The reaction [C2H3O2]* + Hf(NMe2)4 → NMe2* + [C2H3O2]Hf(NMe2)3 (Hf(NMe2)4 = tetrakis(dimethylamido)hafnium) at a full inhibitor layer of acetic acid (bound by AcOH + NH2* → C2H3O2* + NH3; 4.3 per nm²) on amorphous Si₃N₄ with 4.3×10¹⁴ cm⁻² NH₂ and 4.3×10¹⁴ cm⁻² NH (1.16 nm² supercell, gas pressure 10 Pa) was studied in transition-state theory on HSE06-D3(BJ)//r2SCAN+rVV10 (remark: not checked against measurements; an unconfirmed saddle; its edge-sharing tetrahedra may be unusually reactive; one patch of a glass that a learned potential made; the slab has a lower form; with estimated vibrations), where its log₁₀ of the net reaction rate per surface site (s⁻¹) at 150 °C, side reactions ignored equals -20.1, its log₁₀ of the net reaction rate per surface site (s⁻¹) at 250 °C, side reactions ignored equals -17.5 and its log₁₀ of the net reaction rate per surface site (s⁻¹) at 350 °C, side reactions ignored equals -15.6.
The reaction [C7H17NO2Si]H* + HfCl4 → [C7H17NO2Si]HfCl3* + HCl at a full inhibitor layer of (3-aminopropyl)triethoxysilane (bound by APTES + H* → SiC7H18NO2* + C2H6O; 1.4 per nm²) on amorphous SiO₂ surface with an OH density of 4.1 nm⁻² (1.45 nm² supercell, gas pressure 10 Pa) was studied in transition-state theory on optB88-vdW//r2SCAN+rVV10 (remark: not checked against measurements; from a constrained structure, not a true saddle; one patch of a glass that a learned potential made; the products lie above the transition state; the slab has a lower form; with estimated vibrations), where its log₁₀ of the net reaction rate per surface site (s⁻¹) at 150 °C, side reactions ignored equals -3.6, its log₁₀ of the net reaction rate per surface site (s⁻¹) at 250 °C, side reactions ignored equals -2.7 and its log₁₀ of the net reaction rate per surface site (s⁻¹) at 350 °C, side reactions ignored equals -2.3.